formula	space group	theory	result
Ba3Ga2O6	C2/c, monoclinic	DFT-r2SCAN	theoretical direct gap Eg^dir 3.46 eV
Sc6Fe2In	Immm, orthorhombic	DFT-r2SCAN	net magnetic moment μ 0.15 μ_B/atom